LaNi3In6(010) (space group Pmmn), a half layer of In termination above a half layer of In, Ni, LaNiIn2, Ni, 2 In, 2 In and Ni; r2SCAN meta-GGA; tensile surface stress averaged over directions: 1.0 N/m
ThCr2Si2-type BaCo2As2 (space group I4/mmm), (101) surface, ending in half a plane of Ba over Co; r2SCAN meta-GGA; tensile surface stress averaged over directions: 0.0 N/m
Heusler MgNi2In(100), a half layer of Ni termination above MgIn; r2SCAN meta-GGA; tensile surface stress averaged over directions: -0.5 N/m
AlV2O4 (space group I41/amd), (110) surface, ending in half a plane of Al over V2O4; r2SCAN meta-GGA; tensile surface stress averaged over directions: 0.5 N/m
Sc4TeS2(100) (space group Cmcm), Sc4TeS2 termination above Sc4TeS2; r2SCAN meta-GGA; tensile surface stress averaged over directions: 0.7 N/m
YSc2(20-1) (space group C2/m), 2 Sc termination above Y; r2SCAN meta-GGA; tensile surface stress averaged over directions: 0.6 N/m
Ba3CaSn2(011) (space group Ibam), Sn termination above Ba; r2SCAN meta-GGA; tensile surface stress averaged over directions: 0.3 N/m
CaBi2O6(101) (space group P42/mnm), a half layer of O termination above a half layer of Ca, a half layer of O and BiO; r2SCAN meta-GGA; tensile surface stress averaged over directions: 0.3 N/m